Computed values

hybrid DFT (HSE06) run on AlNdO3 in R-3c, No. 167 (remark: 4f levels left out) finished: calculated min. direct gap = 5.79 eV
hybrid DFT (HSE06) run on BiTb3O7 in Cmcm, No. 63 (remark: 4f levels left out) finished: calculated min. direct gap = 3.23 eV, calculated E_g (with SOC) = 2.97 eV
hybrid DFT (HSE06) run on Gd6O(CO3)6(OH)4 in P3, No. 143 finished: calculated min. direct gap = 6.14 eV
hybrid DFT (HSE06) run on Al6LiSb6Br in Pmn2_1, No. 31 finished: calculated min. direct gap = 1.83 eV
hybrid DFT (HSE06) run on Al3SbP2 in Cmc2_1, No. 36 finished: calculated min. direct gap = 2.56 eV, calculated E_g (with SOC) = 2.08 eV
HSE06+D3 run on Al2MgSi2As2 in R-3m, No. 166 finished: calculated min. direct gap = 2.31 eV, calculated E_g (with SOC) = 0.43 eV, ρ = 3.36 g/cm^3, energy relative to competing phases = 59 meV atom⁻¹
hybrid DFT (HSE06) run on HfMgO3 in R-3, No. 148 finished: calculated min. direct gap = 6.79 eV, ρ = 7.25 g/cm^3, energy relative to competing phases = 55 meV atom⁻¹
hybrid DFT (HSE06) run on Mg2Rb3ICl6 in I4/mmm, No. 139 finished: calculated min. direct gap = 4.95 eV
DFT (r2SCAN) run on LaBaSiO3N in Pnma, No. 62 finished: calculated min. direct gap = 3.15 eV
hybrid DFT (HSE06) run on MgK3CsBr6 in R-3c, No. 167 finished: calculated min. direct gap = 5.24 eV
hybrid DFT (HSE06) run on Na3ScF6 in Ia-3 finished: calculated min. direct gap = 8.99 eV
hybrid DFT (HSE06) run on Co2Lu2O7 in Fd-3m, No. 227 finished: calculated min. direct gap = 2.22 eV